MACE-MPA-0 (machine-learned potential) gives LiAgO (Cmmm) a volume of 12.7 Å³/atom.
PBEsol+SOC gives rhombohedral ordered Al₀.₅Ga₀.₅ (R3̄m) a volume of 16.7 Å³/atom.
DFT-r2SCAN predicts that monoclinic WNi₃B₄ (Cm) has a volume of 8.7 Å³/atom.
SevenNet-l3i5 (machine-learned potential) predicts that orthorhombic Ag₅Pt (Cmmm) has a volume of 17.6 Å³/atom.
DFT-PBEsol gives K2Cu2SeTe (P-6m2) a volume of 25.9 Å³/atom.
MACE-MPA-0 (machine-learned potential) gives tetragonal MoTa₂C₂Si (I4mm) a volume of 13.3 Å³/atom.
DFT-PBEsol gives orthorhombic Pt₃AlMo₄ (Amm2) a volume of 14.9 Å³/atom.
DFT-PBEsol gives tetragonal InZn₂Hf₃ (P4/mmm) (uniaxially strained by +0.5% along [001]) a volume of 18.5 Å³/atom.